We ran mTASK on In2GaAlSb3As (P1) and found that its calculated band gap is 1.01 eV.
When InGa5Bi6 (P3m1) is calculated with r2SCAN+D3(BJ)+SOC, the volume is 33.0 Å³ per atom.
When GaBP2 (R3m) (+3% (0001) biaxial strain) is calculated with DFT (r2SCAN), the energy relative to the unstrained cell is 21.18 meV/atom and the mean in-plane stress, positive in tension is 6.805 GPa.
We ran HSEsol on AuInS2 (Pmn21) and found that its calculated band gap is 0.00 eV.
We ran PET-OMat-S (machine-learned potential) on Ba2Zn2SiPb (P-6m2) and found that its lowest optical phonon at the zone centre (negative if imaginary) is 16.14 cm⁻¹.
When Y3PtNi2 (P4/mmm) is calculated with MACE-MPA-0 (machine-learned potential), the shear modulus (Hill average) is 29.40 GPa, the Young's modulus (Hill average) is 79.25 GPa, the elastic constant C11 is 137.5 GPa, the elastic constant C12 is 58.76 GPa, the elastic constant C13 is 61.88 GPa and the elastic constant C33 is 140.3 GPa.
When B3As2Sb (P-4m2) is calculated with vdW-DF3-opt1, the energy of formation is 0.16 eV per atom.
We ran HISS on La2Ru2SiGe (Imma) and found that its calculated band gap is 0.00 eV.
When BaCdOSe (P63mc) (-0.75% (0001) biaxial strain) is calculated with r2SCAN+D4, the lowest optical phonon at the zone centre (negative if imaginary) is 43.38 cm⁻¹, the mean electronic relative permittivity is 4.937, the long-wavelength refractive index (mean over directions) is 2.222 and the birefringence (extraordinary less ordinary index) is -0.209.
We ran hybrid DFT (HSE06) on Sr2Ag2HfSe5 (C2/m) and found that its energy of formation is -1.39 eV per atom.
When AlB2P3 (P3m1) (-0.75% uniaxial strain along [0001]) is calculated with DFT (r2SCAN), the volume is 14.3 Å³ per atom.
We ran HISS on CsK2TlCl4 (P2/m) (+2.4% biaxial strain in the (001) plane, other dimensions held) and found that its calculated band gap is 5.51 eV.
We ran TASK on Ga2AlP2Sb (Cm) and found that its mean electron mass is 0.26 electron masses.
When LiTi2C (R3m) is calculated with hybrid DFT (HSE06), the volume is 15.1 Å³ per atom.
When LaYS2 (R-3m) is calculated with hybrid DFT (HSE06), the density of states within about 0.2 eV of the Fermi level is 0.385 states/eV per atom and the mean Fermi velocity is 7.315 10⁵ m/s.
When PtRhCuAl3 (Pmm2) is calculated with hybrid DFT (HSE06), the volume is 16.2 Å³ per atom.